Ca2Ni5B4 (C2/m) | r2SCAN meta-GGA | heat of formation: -0.4 eV/atom
Y(OH)2F (P-1) | r2SCAN+rVV10 | cell volume per atom: 10 Å^3/atom